BiI₂Br (space group P1, no. 1) by HISS (remark: doubtful: it includes the strain energy of another functional's geometry) → mixing enthalpy with respect to R3̄ BiBr₃ and R3̄ BiI₃ 2.782 meV/atom
Bi₂IBr₅ (space group P1, no. 1) by SCAN+rVV10 → mixing enthalpy with respect to R3̄ BiBr₃ and R3̄ BiI₃ 3.089 meV/atom